Simulation summary

## HfGeO4 (space group I41/amd)
OFR2 results
hole conductivity effective mass (directional harmonic mean): 2.363 m_0

## CuO<sub>4</sub>Ru, (010)-oriented slab, about 9 Å thick ({100} on the underlying tetragonal axes)
DFT-r2SCAN results
work function: 6.49 eV